First-principles data

Within DD-PBE0, interstitial H in amorphous InGaZnO4 of low density (4.75 g/cm³) (remark: a learned potential made the glass; the activation energy is too high, to judge by measurements) is found to have a standard deviation over samples of the long-range migration barrier from the deepest site (charge +1) of 0.20 eV. Within r2SCAN+rVV10, the (010) surface of Pca2_1 Hf$_{0.5}$Zr$_{0.5}$O$_{2}$ (polar axis c, with water at a chemical potential of -1.5 eV from a free molecule's energy at 0 K, lowest termination found) (remark: this method missed its lab check) is found to have a surface energy of 1.71 J/m². Cl at an asymmetric GB (Σ75, 52.2°, (3 -4 0)/(2 -11 10)) in NiAl (CsCl prototype) (lowest configuration found in the search, areal density 3.25 solute atoms/nm²) was studied in r2SCAN meta-GGA (remark: the solute changed the boundary's structure; a lower structure may exist), where its shortest Cl-Al distance equals 2.23 Å and its mean Voronoi volume of the Cl solute atoms equals 20.2 Å³. An In atom (bonded to 5 O; 2.66 Å from the defect) at an O vacancy holding one H (charge +1; as H on metal; the missing O was bonded to 3 In and 1 Zn; nearest metals In at 2.0 Å, In at 2.2 Å, Zn at 2.2 Å, In at 2.7 Å and In at 3.5 Å) in a-InGaZnO (In:Ga:Zn = 5:1:3) was studied in r2SCAN meta-GGA (remark: such values missed their lab check, which had only other elements; a learned potential made the glass), where its quadrupole coupling C_Q of ¹¹⁵In equals -44 MHz and its field-gradient asymmetry η equals 0.36. An O atom (bonded to 1 In and 2 Ga at 1.82 to 2.11 Å) in a-InGaZnO (In:Ga:Zn = 1:4:1) (quenched structure 2, no defects) was studied in LAK on r2SCAN geometries (remark: such values missed their lab check; a learned potential made the glass), where its quadrupole coupling C_Q of ¹⁷O equals 3.22 MHz. Within r2SCAN + SOC + a Boltzmann size-effect model, L12 Pd$_{3}$Sc (space group Pm-3m) (Fuchs–Sondheimer p = 0, no grain-boundary scattering, averaged over orientations) (remark: not checked against measurements; its bulk resistivity comes from a calculation that missed its lab check) is found to have a square-wire resistivity at 295 K (5 nm wide) of 40.1 μΩ cm, a square-wire resistivity at 295 K (10 nm wide) of 26.5 μΩ cm, a square-wire resistivity at 295 K (20 nm wide) of 19.3 μΩ cm and a square-wire resistivity at 295 K (50 nm wide) of 14.7 μΩ cm. a pair of neutral Si and Pd atoms in vacuum (for the lowest-energy unrestricted determinant found) was studied in scalar-relativistic Hartree-Fock (remark: unlike r2SCAN's), where its net number of unpaired spins (0.9 Å apart) equals 4, its net number of unpaired spins (1.4 Å apart) equals 2, its net number of unpaired spins (1.5 Å apart) equals 2, its net number of unpaired spins (1.6 Å apart) equals 2, its net number of unpaired spins (1.8 Å apart) equals 2 and its net number of unpaired spins (2 Å apart) equals 2. Within r2SCAN-D4//ωB97X-D3(BJ), the gas-phase ion-pair formation e⁻ + CuH(vtms) → Cu(vtms)⁺ (rearranged) + H⁻ + e⁻ (vtms: vinyltrimethylsilane) (remark: not checked against measurements) is found to have a thermochemical threshold energy at 0 K of 8.47 eV. A vacancy of C next to interstitial H in 4H-SiC (space group P63mc) (4H polytype, charge -1, on the C site with 4 Si at 1.89 Å, atom: Si with 3 C at 1.90 to 1.99 Å and 1 Si at 2.61 Å, 1.7 Å from the defect) was studied in HSE06 ΔSCF on r2SCAN geometries (remark: such values missed their lab check; the frozen core may make Si's shifts 10 to 20% too large), where its core-level Si 2p binding-energy shift (relative to the same site in the perfect crystal) equals -0.71 eV and its core-level Si 2p binding-energy shift (relative to the mean over Si's sites in the perfect crystal) equals -0.69 eV. A suspended 0.47 nm diameter [010]-oriented nanowire of orthorhombic rhodium silicide (RhSi) (space group Pnma) (4 atoms/cell, cell formula Rh$_{2}$Si$_{2}$, 300 K, I ∥ wire axis) was studied in RPBE on rescaled r2SCAN geometries (remark: not checked against measurements; very sensitive to the Fermi level), where its ballistic conductance equals 1.66 G₀, its ballistic conductance per cross-sectional area equals 0.711 ×10¹⁵ S/m², its ratio to the bulk's ballistic conductance per area equals 1.95 and its ratio to the bulk's conductivity (at the same constant relaxation time) equals 1.54. Within transition-state theory on RPBE//r2SCAN+rVV10, the reaction Al(CH3)2* → AlCH3* + CH3* (decomposition of an adsorbed fragment; the group's CH3 moves to a surface Si atom that is three or more bonds from its site, and its Al atom bonds to a surface Si atom that is two bonds from its site) at the two atoms of one dimer (Si-Al(CH3)2 and Si-CH3) on otherwise clean Si(001)-2×1 (2.36 nm² cell) (remark: r2SCAN+rVV10 missed its lab check on barriers; a state with two lone dangling bonds may have a lower, spin-polarized form; the surface rearranged as it relaxed) is found to have a log10 of the rate constant of crossing the barrier in s⁻¹ (from the start of the path, 400 °C) of 8.9, a log10 of the rate constant of crossing the barrier in s⁻¹ (from the start of the path, 600 °C) of 9.8, a log10 of the rate constant of crossing the barrier in s⁻¹ (from the start of the path, 800 °C) of 10.3 and a log10 of the rate constant of crossing the barrier in s⁻¹ (from the start of the path, 1000 °C) of 10.6. Within r2SCAN on HSE06 geometries, a N self-interstitial in wurtzite AlN (charge 0, spin 1/2, about Cs symmetry, nucleus: N with 1 N at 1.36 Å and 2 Al at 1.83 to 1.84 Å, part of the defect and with the most spin) (remark: in a test radical the isotropic part was over 25% off the all-electron value) is found to have an isotropic ¹⁴N hyperfine coupling a of 37.3 MHz and an axial ¹⁴N hyperfine coupling b (A∥ = a + 2b) of 32.1 MHz. The reaction N-H* + SiH3(NSi2H6) → N-SiH2(NSi2H6)* + H2 on a-Si$_{3}$N$_{4}$ with an areal density of 4.3 per nm² for NH$_{2}$ and 4.3 per nm² for NH (1.16 nm² surface unit cell, gas-phase pressure of 10 Pa) was studied in transition-state theory on rev-vdW-DF2//r2SCAN+rVV10 (remark: this method missed its lab check on sticking probabilities; a lower path may exist; an unconfirmed saddle; its edge-sharing tetrahedra may be unusually reactive; one patch of a glass that a learned potential made; the slab has a lower form; with estimated vibrations), where its Arrhenius activation energy of the reaction from the adsorbed state (250 °C) equals 0.90 eV, its log10 of the rate constant of the reaction from the adsorbed state in s⁻¹ (250 °C) equals 3.4, its log10 of the reverse rate constant in s⁻¹ (250 °C) equals -2.3 and its log10 of the reaction probability per collision (250 °C) equals -9.0. Within RPBE//rev-vdW-DF2, the loss of SiH$_{3}$ from cyclo[CH(SiH$_{3}$)CHCHCHCH](a) to give Cp(a) + SiH$_{3}$(a) on δ-phase Ni$_{2}$Si (Ni-terminated (100) surface, cell edges b < a < c) (remark: not checked against measurements) is found to have a reaction energy (each species adsorbed separately) of -0.24 eV. The C interstitial in sapphire (Al$_{2}$O$_{3}$) (N↑ − N↓ equivalent to 1 μB at q = +3 and 0 μB at q = +2) was studied in DD-r2SCAN + one-dimensional multiphonon theory with HSE06 coupling (remark: the same atoms are lower as another defect; the repulsion is overstated; such values missed their lab check badly, and real capture can be far faster), where its direct multiphonon capture cross-section at 300 K (hole capture at charge +2) equals 5e-21 cm². HF-induced Si–C bond rupture in Si(OH)$_{2}$F-CH$_{2}$SiH$_{3}$ (a molecular model of SiC or SiCO) in aqueous media (microsolvated by 3 additional H2O, c(etchant) = 1 mol/L, direct path without an adduct) was studied in PBE0-D3(BJ)/SMD//B3LYP-D4 (remark: this method missed its lab check), where its Gibbs energy barrier at 25 °C (largest rise from the reactants or any minimum reached first) equals 155.4 kJ/mol and its log10 of the Eyring rate per bond in s⁻¹ (25 °C, 1 mol/L of etchant) equals -14.4.